First-principles data

OFR2 gives intermetallic Mo<sub>2</sub>Ir<sub>3</sub>Zn (No. 123) a ΔH<sub>f</sub> of -0.31 eV atom⁻¹.

MS1 predicts that intermetallic MgYPd (No. 194) has a ΔH<sub>f</sub> of -0.64 eV atom⁻¹.

DFT-PBEsol predicts that CoPd3Ge2 (P3m1) has a ΔH<sub>f</sub> of -0.34 eV atom⁻¹.

BLYP gives Ba3 Fe2 Ge1 O9 (No. 164) (remark: doubtful: it includes the strain energy of another functional's geometry) a ΔH<sub>f</sub> of -2.04 eV atom⁻¹.

hybrid DFT (HSE06) gives intermetallic Sc<sub>2</sub>Rh<sub>4</sub>ZnPb (No. 166) a ΔH<sub>f</sub> of -0.96 eV atom⁻¹.

r²SCAN+D3(BJ) predicts that Al4 S3 Se2 Te1 (No. 8) (remark: doubtful: it includes the strain energy of another functional's geometry) has a ΔH<sub>f</sub> of -0.94 eV atom⁻¹.

DFT-PBEsol predicts that the vanadium aluminum carbide V<sub>5</sub>AlC<sub>2</sub> (No. 71) has a ΔH<sub>f</sub> of -0.42 eV atom⁻¹.

PET-OMat-S (machine-learned potential) gives intermetallic Ta<sub>7</sub>W<sub>5</sub> (No. 65) a ΔH<sub>f</sub> of -0.06 eV atom⁻¹.

DFT-PBEsol predicts that chalcopyrite silver gallium disulfide (No. 122) has a ΔH<sub>f</sub> of -0.52 eV atom⁻¹. Measurements on it find a formation enthalpy of -302.8 kJ/mol (298 K, EMF).

DFT-PBEsol predicts that Hf5Ta (P-62m) has a ΔH<sub>f</sub> of 0.09 eV atom⁻¹.

PET-MAD-S 1.6+D3(BJ) (machine-learned potential) predicts that F1 In1 Te1 (No. 2) has a ΔH<sub>f</sub> of -1.44 eV atom⁻¹.

hybrid DFT (HSE06) gives intermetallic ZrTi<sub>2</sub>W (No. 123) (remark: doubtful: it includes the strain energy of another functional's geometry) a ΔH<sub>f</sub> of 0.11 eV atom⁻¹.

PET-MAD-S 1.6 (machine-learned potential) gives Pb7Bi2 (P-31m) a ΔH<sub>f</sub> of 0.05 eV atom⁻¹.

DFT-PBEsol predicts that the copper indium fluoride Cu<sub>5</sub>InF<sub>8</sub> (No. 166) has a ΔH<sub>f</sub> of -1.21 eV atom⁻¹.

DFT-PBEsol predicts that the niobium indium tin carbide Nb<sub>4</sub>InSnC<sub>2</sub> (No. 187) has a ΔH<sub>f</sub> of -0.52 eV atom⁻¹.

DFT-PBEsol predicts that Pd2Cu7Sn3 (Imm2) has a ΔH<sub>f</sub> of -0.14 eV atom⁻¹.

WC gives the cesium silver gold selenide Cs<sub>6</sub>AgAuSe<sub>2</sub> (No. 187) (remark: doubtful: it includes the strain energy of another functional's geometry) a ΔH<sub>f</sub> of -0.49 eV atom⁻¹.

DFT (LDA) predicts that C<sub>18</sub>H<sub>22</sub>N<sub>2</sub>O<sub>4</sub> (No. 2) (remark: doubtful: it includes the strain energy of another functional's geometry) has a ΔH<sub>f</sub> of -0.34 eV atom⁻¹.

hybrid DFT (HSE06) predicts that In1 P1 Se1 Zn1 (No. 160) has a ΔH<sub>f</sub> of -0.58 eV atom⁻¹.

hybrid DFT (HSE06) gives PbTiGe2O7 (C2) a ΔH<sub>f</sub> of -2.03 eV atom⁻¹.

DFT (r2SCAN) gives YIr3Si2 (P6/mmm) a ΔH<sub>f</sub> of -1.01 eV atom⁻¹.

LAK gives RuN3O3I (P63mc) (remark: doubtful: it includes the strain energy of another functional's geometry) a ΔH<sub>f</sub> of -0.11 eV atom⁻¹.

DFT (r2SCAN) predicts that intermetallic Co<sub>3</sub>Ni<sub>5</sub>Al<sub>4</sub> (No. 156) has a ΔH<sub>f</sub> of -0.43 eV atom⁻¹.

hybrid DFT (HSE06) gives the magnesium gadolinium oxide MgGd<sub>3</sub>O (No. 166) a ΔH<sub>f</sub> of -1.14 eV atom⁻¹.